Calculated properties

monoclinic Ti2VO5 (C2/c, #15), neutral O-site vacancy (v_O) (next to 2 Ti and 1 V), 32-site supercell; DFT (r2SCAN); total spin moment m_s of the cell 12 Bohr magnetons; largest atomic spin magnetic moment 2.025 Bohr magnetons
Ti6Fe3CoZn2 (I4mm); DFT-PBEsol; average DOS within approximately ±0.4 eV of the Fermi level 0.779 states/eV per atom; spin polarization P close to the Fermi level 9.59 %; largest atomic spin magnetic moment 0.582 Bohr magnetons
MnAu2Zn (Fm-3m), (110) surface, 6.6 Å film; DFT-PBEsol; γ_surf 1.18 J/m2
tetragonal Ca4PbTe5 (I4/mmm, #139), (100) facet, thickness t = 6.7 Å; hybrid DFT (HSE06); theoretical smallest direct gap 0.631 eV